DFT results

| Crystal | System | Functional | Remark | Result |
|---|---|---|---|---|
| *MoOCl4 → *MoCl4 + *O on Mo(110) predosed with aluminum to 14.3 atoms nm⁻² | lateral cell area: 1.12 nm² | RPBE//rev-vdW-DF2 | the saddle has no imaginary mode on a rigid slab | transition-state energy referenced to the vapour-phase reactant -2.05 eV; ΔE_TS relative to the clean surface (gas-phase reference for both) 1.71 eV |
| reaction Al(CH3CH(CH2)CH3)3* → Al(CH3CH(CH2)CH3)2* + CH3CH(CH2)CH3* on Al-terminated RuAl(100) precovered with 1.2 chd per nm² | 1.61 nm² cell, chd: 1,3-cyclohexadiene | optB88-vdW//rev-vdW-DF2 | the same calculation in rev-vdW-DF2 missed its lab check on clean surfaces' barriers; the path may rise further; any barrier to entering the layer is left out; only an estimate, as no saddle converged | transition-state energy referenced to the vapour-phase reactant -1.24 eV |